DFT results

Compound  Symmetry  measured  Theory  Remark  Result
monoclinic Pt2Ni3Co  C2/m, #12  -  r2SCAN meta-GGA  -  largest atomic moment 2.07 μB; magnetisation 0.78 T; size of the spin polarisation at Fermi level 63 %; lead of parallel spins over the best other order 30 meV per magnetic atom
orthorhombic Zr4Sc3MnN8  C222, #21  -  r2SCAN meta-GGA  -  largest atomic moment 4.03 μB; magnetisation 0.00 T; size of the spin polarisation at Fermi level 0.00 %; lead of parallel spins over the best other order -12 meV per magnetic atom
orthorhombic Fe6GeB2  Immm, #71  -  r2SCAN meta-GGA  -  largest atomic moment 2.64 μB; magnetisation 1.78 T; size of the spin polarisation at Fermi level 42 %; lead of parallel spins over the best other order 85 meV per magnetic atom
MnNi2  Immm  -  r2SCAN meta-GGA  -  largest atomic moment 3.50 μB; magnetisation 0.00 T; size of the spin polarisation at Fermi level 0.00 %
orthorhombic SnNi5O8  Cmmm, #65  -  r2SCAN+U  -  largest atomic moment 1.67 μB; magnetisation 0.00 T; lead of parallel spins over the best other order -95 meV per magnetic atom
Ni22Ge7S4  Amm2  -  r2SCAN+rVV10  the magnetic order is undecided  largest atomic moment 0.26 μB; magnetisation 0.01 T; size of the spin polarisation at Fermi level 12 %; lead of parallel spins over the best other order 0.0 meV per magnetic atom
triclinic Ta4Ti4Sc17C21  P-1, #2  -  r2SCAN meta-GGA  the magnetic order is undecided  largest atomic moment 0.07 μB; size of the spin polarisation at Fermi level 93 %
rhombohedral MgGd2O2Se2  R-3m, #166  -  r2SCAN meta-GGA  -  largest atomic moment 6.86 μB; magnetisation 0.00 T; lead of parallel spins over the best other order -3 meV per magnetic atom
Zr4MnBi2  I4/mcm  -  r2SCAN meta-GGA  -  largest atomic moment 2.65 μB; magnetisation 0.00 T; size of the spin polarisation at Fermi level 0.00 %; lead of parallel spins over the best other order -25 meV per magnetic atom
trigonal Ti8Hg4Mg8O11  P-3m1, #164  -  r2SCAN meta-GGA  the magnetic order is undecided  largest atomic moment 0.62 μB; magnetisation 0.05 T; size of the spin polarisation at Fermi level 19 %; lead of parallel spins over the best other order 0.0 meV per magnetic atom
Ag7CuMnGa7O8S8  P1  -  r2SCAN meta-GGA  the magnetic order is undecided  largest atomic moment 3.33 μB; magnetisation 0.08 T; lead of parallel spins over the best other order 0.0 meV per magnetic atom
monoclinic Mo8O23  P2/c, #13  -  r2SCAN+U  -  largest atomic moment 0.08 μB; magnetisation 0.00 T; lead of parallel spins over the best other order 6 meV per magnetic atom
tetragonal Zr4Mg3LiN8  P-4m2, #115  -  r2SCAN meta-GGA  -  largest atomic moment 0.23 μB; magnetisation 0.05 T; size of the spin polarisation at Fermi level 55 %; lead of parallel spins over the best other order 6 meV per magnetic atom
monoclinic IrSr3O6  P2_1/c, #14  -  r2SCAN+rVV10  -  largest atomic moment 1.19 μB; magnetisation 0.00 T; lead of parallel spins over the best other order -29 meV per magnetic atom
orthorhombic TbCeSe3  Pnma, #62  -  r2SCAN meta-GGA  4f moments left out; the magnetic order is undecided  largest atomic moment 1.00 μB; magnetisation 0.09 T
monoclinic Re2Ti5O14  P2_1/c, #14  -  r2SCAN meta-GGA  -  largest atomic moment 0.79 μB; magnetisation 0.00 T; lead of parallel spins over the best other order -140 meV per magnetic atom
tetragonal Fe4CaB4  P4_2/n, #86  -  r2SCAN meta-GGA  -  largest atomic moment 1.82 μB; magnetisation 0.00 T; size of the spin polarisation at Fermi level 0.00 %; lead of parallel spins over the best other order -99 meV per magnetic atom
monoclinic WFe2MgSr6O14  C2, #5  -  r2SCAN+U  the magnetic order is undecided  largest atomic moment 3.70 μB; magnetisation 0.30 T; lead of parallel spins over the best other order 0.0 meV per magnetic atom
L10 NiCo  -  NiCo (Fm-3m): ordered moment 1.8 μB (for Co, neutron diffraction), saturation moment per atom 1.2 μB (extrapolated to 0 K and infinite field, magnetic induction)  r2SCAN meta-GGA  -  largest atomic moment 2.00 μB; magnetisation 1.41 T; size of the spin polarisation at Fermi level 57 %; lead of parallel spins over the best other order 121 meV per magnetic atom
SrCa2Ni3  C2/m  -  r2SCAN+rVV10  the magnetic order is undecided  largest atomic moment 0.19 μB; magnetisation 0.03 T; size of the spin polarisation at Fermi level 20 %; lead of parallel spins over the best other order 0.0 meV per magnetic atom
Ce2HfN3  P-3m1  -  r2SCAN meta-GGA  -  largest atomic moment 0.39 μB; magnetisation 0.00 T; size of the spin polarisation at Fermi level 0.00 %; lead of parallel spins over the best other order -7 meV per magnetic atom
NbCoSi2  Pbam  -  r2SCAN meta-GGA  the magnetic order is undecided  largest atomic moment 0.33 μB; magnetisation 0.05 T; size of the spin polarisation at Fermi level 17 %; lead of parallel spins over the best other order 2 meV per magnetic atom
tetragonal Ga2Co3  P4/mmm, #123  -  r2SCAN meta-GGA  the magnetic order is undecided  largest atomic moment 2.19 μB; magnetisation 0.49 T; size of the spin polarisation at Fermi level 33 %; lead of parallel spins over the best other order 72 meV per magnetic atom
monoclinic chromium tantalate (CrTaO4)  P2/c, #13  -  r2SCAN meta-GGA  -  largest atomic moment 2.42 μB; magnetisation 0.00 T; lead of parallel spins over the best other order -3 meV per magnetic atom
rhombohedral Zn4Mg16Nd3Ca3Li3  R3m, #160  -  r2SCAN meta-GGA  4f moments left out  largest atomic moment 0.06 μB; magnetisation 0.01 T; size of the spin polarisation at Fermi level 1 %
hexagonal Zr4Sc9KO2  P-6m2, #187  -  r2SCAN meta-GGA  the magnetic order is undecided  largest atomic moment 0.49 μB; magnetisation 0.10 T; size of the spin polarisation at Fermi level 16 %; lead of parallel spins over the best other order 0.0 meV per magnetic atom
La7Cu16AuO32  P1  -  r2SCAN+U  -  largest atomic moment 0.65 μB
triclinic Sn6AlIn11Zn5MnSb24  P1, #1  -  r2SCAN meta-GGA  -  largest atomic moment 4.29 μB; magnetisation 0.00 T; lead of parallel spins over the best other order -3 meV per magnetic atom
V8O7  Fm-3m  -  r2SCAN meta-GGA  -  largest atomic moment 2.05 μB; magnetisation 0.00 T; lead of parallel spins over the best other order -510 meV per magnetic atom
trigonal Fe5MnGe3  P-31m, #162  -  r2SCAN meta-GGA  the magnetic order is undecided  largest atomic moment 3.43 μB; magnetisation 1.16 T; size of the spin polarisation at Fermi level 43 %; lead of parallel spins over the best other order -18 meV per magnetic atom
trigonal Ag5Pt4PdF2  P-3m1, #164  -  r2SCAN meta-GGA  the magnetic order is undecided  largest atomic moment 0.26 μB; magnetisation 0.03 T; size of the spin polarisation at Fermi level 26 %; lead of parallel spins over the best other order 1 meV per magnetic atom
cubic GaCo10B3  Fm-3m, #225  -  r2SCAN meta-GGA  -  largest atomic moment 1.74 μB; magnetisation 1.06 T; size of the spin polarisation at Fermi level 68 %; lead of parallel spins over the best other order 62 meV per magnetic atom